{"compound": "ordered TaAs0.5P0.5", "space_group": "Pmc21, no. 26", "method": "r2SCAN meta-GGA", "EPC constant λ": 0.458, "electronic mean free path ℓ at room temperature [nm]": 4.902}
{"compound": "NaSbW2O8", "space_group": "I-4, no. 82", "method": "HSE06 hybrid DFT", "remark": "without LO-TO splitting", "highest Γ-point phonon frequency [cm^-1]": 932}
{"compound": "Hf2Nb2Cu", "space_group": "I4/mmm, no. 139", "method": "OFR2", "formation energy [eV/atom]": -0.07}
{"compound": "ordered Hf0.75Zr0.25VSn", "space_group": "Amm2, no. 38", "method": "SevenNet-0 (machine-learned potential)", "remark": "doubtful: it relaxed to a cell whose proportions differ from the given one's by over 8%", "cell volume per atom [Å3/atom]": 20.4}